Calculated properties

Task: estimate the MACE-MPA-0 (machine-learned potential) result for AuMn₃Nb₂ [No. 194].
Answer: formation energy -0.05 eV/atom

Task: estimate the DFT (r2SCAN) result for FePd₂Ti [No. 139] (remark: doubtful).
Answer: formation energy -0.43 eV/atom

Q: What does DFT (r2SCAN) give for BiLa₄Mg₄O₂P₃ [No. 38]?
A: The formation energy is -1.60 eV/atom.

Q: What does PET-MAD-S 1.6 (machine-learned potential) give for Al₅Sr₂Zn₃ [No. 115]?
A: The formation energy is -0.29 eV/atom.

Q: What does MS-PBEl give for Ag₂AuIn₄ [No. 12]?
A: The formation energy is -0.10 eV/atom.

Q: What does DFT (r2SCAN) give for CsGeN [No. 129]?
A: The formation energy is 0.10 eV/atom.

Task: estimate the r²SCAN+D3(BJ) result for As5SbS4Te5 [P3m1].
Answer: formation energy -0.02 eV/atom

Q: What does DFT (LDA) give for CdHgSi₂Te₈Tl₄ [No. 111] (remark: doubtful: it includes the strain energy of another functional's geometry)?
A: The formation energy is -0.15 eV/atom.

Task: estimate the DFT (LDA) result for InLu₂Ni₄Si₃ [No. 115] (remark: doubtful: it includes the strain energy of another functional's geometry).
Answer: formation energy -0.71 eV/atom

Task: estimate the DFT (r2SCAN) result for Rh3Ga [I4/mmm].
Answer: formation energy -0.35 eV/atom

Task: estimate the rSCAN result for SiSn [No. 91] (remark: doubtful: it includes the strain energy of another functional's geometry).
Answer: formation energy 0.17 eV/atom

Q: What does hybrid DFT (HSE06) give for CaMgYTaO6 [F-43m]?
A: The formation energy is -3.03 eV/atom.

Task: estimate the DFT (r2SCAN) result for GaIn₃O₁₆P₄ [No. 5].
Answer: formation energy -1.96 eV/atom

Task: estimate the AM05 result for CRuY₂Zn [No. 123] (remark: doubtful: it includes the strain energy of another functional's geometry).
Answer: formation energy -0.38 eV/atom

Q: What does MACE-MPA-0 (machine-learned potential) give for XA-type CoFe₂Si?
A: The formation energy is -0.33 eV/atom.

Task: estimate the DFT (r2SCAN) result for CdSSe₂Zn₂ [No. 44].
Answer: formation energy -0.84 eV/atom

Task: estimate the DFT (PBEsol) result for Eu₂H₆Mg [No. 164].
Answer: formation energy -0.53 eV/atom

Q: What does SevenNet-0+D3(BJ) (machine-learned potential) give for C₃₀H₃₆Br₂N₂O₄ [No. 2]?
A: The formation energy is -0.28 eV/atom.

Task: estimate the PET-OMat-S (machine-learned potential) result for TiWPt2Si4 [P2/m].
Answer: formation energy -0.41 eV/atom

Task: estimate the rVV10 result for MgPd5Sn [P4/mmm].
Answer: formation energy -0.44 eV/atom

Task: estimate the PET-OMat-S (machine-learned potential) result for Mo₃S₂Se₂ [No. 12].
Answer: formation energy -0.53 eV/atom

Q: What does MS2 give for Ag₂CdGeSSe₃ [No. 8] (remark: doubtful: it includes the strain energy of another functional's geometry)?
A: The formation energy is -0.25 eV/atom.

Task: estimate the DFT (LDA) result for Co₄FePt [No. 216] (remark: doubtful: it includes the strain energy of another functional's geometry).
Answer: formation energy 0.09 eV/atom

Q: What does DFT (r2SCAN) give for CdO₂Zn [No. 156]?
A: The formation energy is -1.37 eV/atom.

Task: estimate the SCAN result for AgAlSe₄Ti [No. 82] (remark: doubtful: it includes the strain energy of another functional's geometry).
Answer: formation energy -0.83 eV/atom

Q: What does DFT (r2SCAN) give for CGaTi₂ [No. 160]?
A: The formation energy is -0.85 eV/atom.

Measurements on VO (Fm-3m) find a formation enthalpy of -432 kJ/mol (298 K).
Q: What does DFT (PBEsol) give for VO [R-3m] (started as C2/m)?
A: The formation energy is -1.77 eV/atom.

Task: estimate the RPA@r²SCAN result for HfN₄ScZr₂ [No. 10] (remark: doubtful: it includes the strain energy of another functional's geometry).
Answer: formation energy -1.91 eV/atom

Task: estimate the hybrid DFT (HSE06) result for BaLa₄Y₄ [No. 139].
Answer: formation energy 0.11 eV/atom

Task: estimate the DFT (r2SCAN) result for AgAu₂Cu₂Zn₂ [No. 12].
Answer: formation energy -0.10 eV/atom

Experimentally, FeSe (P63/mmc) has a formation enthalpy of -75 kJ/mol (NiAs type, 298 K).
Q: What does DFT (PBEsol) give for FeSe [P63/mmc]?
A: The formation energy is -0.13 eV/atom.

Q: What does SCAN+rVV10 give for YNi2Cd [P63/mmc] (remark: doubtful: it includes the strain energy of another functional's geometry)?
A: The formation energy is -0.26 eV/atom.